{"compound": "GaAl3P3Sb", "space_group": "P3m1", "system": "Zn substituting for Ga, 1 in 4", "method": "r²SCAN+rVV10", "remark": "doubtful: the moment doesn't fit the electron count, so bands are partly filled on this k-mesh", "net spin magnetic moment per cell [μ_B]": 0.556, "maximum atom-resolved spin moment [μ_B]": 0.072}